HSE06 hybrid DFT predicts that Cd₅S₂Se₃ [R3m] has a calculated smallest direct gap of 1.532 eV.
r2SCAN meta-GGA predicts that Rb4Br2IClF4 [Amm2] has an effective mass of electrons of 1.36 m_0.
r²SCAN+D4+SOC predicts that BiSbSe₂Te [Cm] has a formation energy from the elements of -0.26 eV/atom.
HSE06 hybrid DFT gives MgZn₇S₄Se₄ [P3m1] a calculated band gap Eg of 2.61 eV.
r2SCAN meta-GGA gives K₂CdO₂ [I4/mmm] a density of 3.470 g/cm^3, a mean NN distance of 2.251 Å, a lattice constant a of 3.875 Å, a unit-cell edge length c of 14.19 Å and a ⟨dNN⟩ (K site, 5-fold coordination) of 2.759 Å.
DFT (PBEsol) predicts that Be₂Cd₃Se₂Te₃ [Imm2] (2 GPa) has a volume per atom of 25.7 Å^3/atom.
r2SCAN meta-GGA predicts that L1₂-ordered Pd₃Ag has a volume per atom of 15.4 Å^3/atom.
AM05 gives FeIr₃ [P6₃/mmc] (remark: not the ground state) a net spin moment of 0.70 μ_B/atom.